Calculated properties

crystal, functional, remark, transition-state Si–H bond length for the bond being broken [angstrom], "imaginary frequency of the transition state (magnitude, rigid slab) [1/cm]", transition-state net Bader charge of the adsorbate [e], zero-point energy correction to the forward activation energy [eV]
the reaction SiH2OCH3* → SiHOCH3* + H* on Si-terminated NbSi2(10-12), rev-vdW-DF2, the surface itself rearranges, 2.31, 579, -0.93, -0.09